## trigonal Ta-Ag-Cu compound Ta2AgCu3 (P3m1)
DFT (r2SCAN) results
volume per atom: 15.1 Å³ per atom

## tetragonal Mn6In2CN (P4/mmm), -1.5% (001) biaxial strain
DFT (LDA) results
density of states within about 0.2 eV of the Fermi energy: 0.869 states/eV per atom
spin polarisation in the vicinity of the Fermi level: -28.25 %
maximum local spin moment: 1.224 μB

## trigonal Hf3ZrS3Se5 (P3m1), +3.6% biaxial (0001) strain at constant perpendicular cell length
PBE+D3(BJ) results
theoretical band gap Eg: 0.58 eV

## tetragonal AgAlZr2O6 (silver aluminum zirconium oxide) (P4/mmm)
DFT-PBE results
remark: doubtful: the average over energy may be far from the value at the Fermi level itself, and can even change the other way
density of states within about 0.2 eV of the Fermi energy: 0.158 states/eV per atom

## trigonal Y2InGaO6 (yttrium indium gallium oxide) (P-3m1)
vdW-DF-C09 results
electron band mass: 0.22 m_0

## tetragonal PbZrO2Se (P4/mmm), at p = 2.5 GPa
optB88-vdW results
hole effective mass mh* harmonically averaged over directions: 0.168 m_0

## cubic BaReO3 (barium rhenium oxide) (Pm-3m), +1% (111) biaxial strain
MACE-MPA-0 (machine-learned potential) results
volume per atom: 13.6 Å³ per atom

## TiNbSi4 (F222)
revPBE results
remark: doubtful: it includes the strain energy of another functional's geometry
formation energy per atom: -0.53 eV per atom

## orthorhombic Cs3CuNiO4 (cesium copper nickel oxide) (Cmcm)
DFT (r2SCAN) results
maximum local spin moment: 0.000 μB

## tetragonal BaMn2As2 (barium manganese arsenide) (I4/mmm), +0.5% (001) biaxial strain
DFT-PBEsol results
remark: doubtful
density of states within about 0.2 eV of the Fermi energy: 0.190 states/eV per atom

## hexagonal VTaSe4 (vanadium tantalum selenide) (P-6m2), antiferromagnetic order between adjacent (10-10) planes
PBE+D3(BJ) results
magnetic moment per atom: 0.00 μ_B/atom

## rhombohedral SnGeSeTe (R3m), +1% (11-20) biaxial strain
DFT (LDA) results
remark: doubtful
hole effective mass mh* harmonically averaged over directions: 0.158 m_0